Simulation summary

[HSE06+D3(BJ)] triclinic C7H3ClN2O2 [P-1, no. 2], at a pressure of 1.5 GPa: calculated lowest direct band-gap energy E_dir = 3.885 eV
[GGA-PBEsol] trigonal AuPbBi [P3m1, no. 156], +2% (0001) biaxial strain (remark: doubtful): strain energy = 1.786 meV atom⁻¹
[GGA-PBEsol] rhombohedral CsReCl6 [R-3m, no. 166], at a pressure of 3 GPa: atomic volume = 25.7 Å3/atom
[rVV10] orthorhombic C12H8O4S4 [C2221, no. 20], -2.4% (001) biaxial strain: calculated VBM–CBM gap = 1.34 eV
[HSE] Ca2NiGa3Al4 [P-4m2]: ΔE_f = -0.36 eV/atom
[rev-vdW-DF2] P [R-3m]: hole conductivity effective mass (directional harmonic mean) = 1.634 m0; vs lab value: P (black, Cmce): hole mass = 0.26 m_e
[r²SCAN] orthorhombic Ba4ZnAg2Al [Pmm2, no. 25], Pmm2-ordered, unlike-pair fraction 0%: cell parameter a = 4.773 Å, b = 5.051 Å, c lattice constant = 12.12 Å, calculated density = 4.870 g/cc, average nearest-neighbour interatomic distance = 3.115 Å
[SevenNet-l3i5+D3(BJ) (machine-learned potential)] CGa4Cl6O [R3m]: atomic volume = 26.1 Å3/atom
[HSE] monoclinic Ba2WAuO6 [C2/m, no. 12]: average DOS within approximately ±0.2 eV of the Fermi level = 0.195 states/eV per atom
[MACE-MPA-0 (machine-learned potential)] orthorhombic Sr2AuIn [Amm2, no. 38] (remark: without LO-TO splitting): top zone-centre optical mode = 124 cm^-1
[PET-OMAD-S (machine-learned potential)] Sr3Au2Sn3Pb [P1], Cm order with 67% unlike pairs: energy difference ΔE with respect to the Cm arrangement having 33% dissimilar-atom pairs = -6.599 meV atom⁻¹
[r²SCAN] trigonal SrGaSiH [P3m1, no. 156]: effective mass of electrons = 0.28 m0